Simulation summary

With HSE06 (relaxed in HSE06), we obtain for interstitial H in non-crystalline In-Ga oxide of metal ratio In:Ga = 1:5 (realization no. 7 of the 180-atom cell, electron chemical potential at the CBM, atomic reference ½H<sub>2</sub>) (remark: a learned potential made the glass; the activation energy is too high, to judge by measurements) a ΔE<sub>f</sub>(min) + ΔE<sub>m</sub>(long-range) for charge state +1 of 0.86 eV.